DFT results

We ran MACE-MPA-0 (machine-learned potential) on Sc₂CuAgO₄ in No. 10 and found that its energy of mixing from ScCuO2 and ScAgO2 in the R-3m structure is 22.96 meV/atom.

When Sc₄CuAg₃O₈ in No. 166 is calculated with DFT (PBEsol), the energy of mixing from ScCuO2 and ScAgO2 in the R-3m structure is 11.78 meV/atom and the hole mass (harmonic mean over directions) is 0.833 m_e.